First-principles data

[HSE06 hybrid DFT] CaPb2SnTe4 (space group P2/m), -1.2% uniaxial strain along [001]: mean atomic volume = 33.5 Å³ per atom
[DFT (PBEsol)] Pb4SSe2Te (space group P4/mmm), +0.5% biaxial strain in the (001) plane: mean atomic volume = 29.3 Å³ per atom
[TM] RhCu2In (space group P4/mmm), -1.2% uniaxial strain along [001]: mean atomic volume = 13.9 Å³ per atom
[HSE06 hybrid DFT] Be2Hg2Se3Te (space group R3m): mean atomic volume = 24.3 Å³ per atom